First-principles data

rock-salt ZrC (space group #225); LDA; density of states within about 0.4 eV of the Fermi level: 0.169 states/eV per atom
HfTiWAl2Ga (space group #8), SL with (m, n) = (1, 1); PBEsol; density of states within about 0.4 eV of the Fermi level: 0.663 states/eV per atom; shear modulus (Hill average): 93.49 GPa; Young's modulus (Hill average): 232.4 GPa; highest zone-centre vibration of the computed cell: 489.9 cm⁻¹; Poisson's ratio (Hill average): 0.243; longitudinal speed of sound in a polycrystal: 5.534 km/s
Fe2CoGa4 (space group #139); OFR2 (remark: doubtful: the average over energy may be far from the value at the Fermi level itself, and can even change the other way); density of states within about 0.4 eV of the Fermi level: 0.608 states/eV per atom
Ba3PtPd8 (space group #166); PBEsol; density of states within about 0.4 eV of the Fermi level: 0.634 states/eV per atom
Ti6O (space group #162); PBEsol; density of states within about 0.4 eV of the Fermi level: 0.896 states/eV per atom
Ti6ZnSn (space group P4/mmm), 1 + 1 superlattice; LDA; density of states within about 0.4 eV of the Fermi level: 1.313 states/eV per atom
MgAlB4 (space group #191), SL with (m, n) = (2, 2); PBEsol; density of states within about 0.4 eV of the Fermi level: 0.110 states/eV per atom
TaNbIr6 (space group #187), SL with (m, n) = (1, 1); LDA; density of states within about 0.4 eV of the Fermi level: 0.425 states/eV per atom
Li2AuSb (space group F-43m); WC; density of states within about 0.4 eV of the Fermi level: 0.100 states/eV per atom
LiIr2Si (space group #225); HSE06; density of states within about 0.4 eV of the Fermi level: 0.178 states/eV per atom; shear modulus (Hill average): 150.3 GPa; Young's modulus (Hill average): 378.7 GPa; elastic constant C11: 515.9 GPa; elastic constant C12: 135.7 GPa; elastic constant C44: 128.4 GPa
NbFeCo4 (space group #216); PBEsol; density of states within about 0.4 eV of the Fermi level: 1.262 states/eV per atom; spin polarisation near the Fermi level: -54.46 %; largest spin moment on one atom: 2.639 μB
BaCa2Zn2In2 (space group #166); r2SCAN+SOC; density of states within about 0.4 eV of the Fermi level: 0.433 states/eV per atom